Calculated properties

The initial uptake of HfCl4 after the inhibitor butanal (100 Pa; a layer with a one-molecule gap in each cell wherever it stays) on bare Ru(0001) vs. a-HfO2 (6.7 OH/nm²) (p_precursor = 10 Pa) was studied in transition-state theory on rev-vdW-DF2//r²SCAN+rVV10 (no better than guessing on published processes) (remark: this method missed its lab check on sticking probabilities; first steps on ideal surfaces, not a film's selectivity; one patch of a glass that a learned potential made; this approach missed its lab check on selectivity; uptake on HfO2 is rough; uptake on Ru(0001) may be too high), where its log10 of the uptake rate ratio of Ru(0001) to HfO2 at 150 °C equals 0.0, its log10 of the uptake rate ratio of Ru(0001) to HfO2 at 250 °C equals 0.0 and its log10 of the uptake rate ratio of Ru(0001) to HfO2 at 350 °C equals 0.0.